Formula & Case & Theory & Remark & IR intensity per cell from the dynamic dipole normal to the surface [km/mol] \\
\hline
(101) surface of α-cristobalite SiO$_2$ with 4.9 Q³ silanols/nm² & band of the Hf-Cl stretch of Cl bonded to Hf (one mode per cell) at the reacting site after the step Hf-O-H* + HfCl4 → Hf-O-HfCl3* + HCl (earlier: HfCl4 binds at O-H and loses Cl as HCl, then H2O replaces the grafted group's Cl with OH, releasing HCl (three times)), 1.6 nm² cell & rev-vdW-DF2 & not checked against measurements; the product may have lower forms; less sure, as it couples to atoms that were held & 0.4 \\
β-Si$_3$N$_4$(0001) surface terminated with 6.0 NH$_2$ and 6.0 NH per nm² & band of the antisymmetric C-H stretch of CH3 bonded to N (one mode per cell) at the reacting site after the step N-Hf(NH2)(NEtMe)2* + NH3 → N-Hf(NH2)2(NEtMe)* + HNEtMe (earlier: Hf(NEtMe)4 binds at N-H and loses NEtMe as HNEtMe, then NH3 replaces the grafted group's NEtMe with NH2, releasing HNEtMe), 1.5 nm² cell & rev-vdW-DF2 & not checked against measurements; the product may have lower forms & 1.7 \\
Si(100)-(2×1):H,OH (one of each per dimer, OH at the same end of every dimer in a row) & band of the symmetric Hf-Cl stretch of Cl bonded to Hf (mixed with the motion of the slab's own bonds; one mode per cell) at the reacting site after the step O-H* + O-HfCl3* → (O)2HfCl2* + HCl (earlier: HfCl4 binds at O-H and loses Cl as HCl), 1.2 nm² cell & rev-vdW-DF2 & not checked against measurements; the product may have lower forms; less sure, as it couples to atoms that were held & 19 \\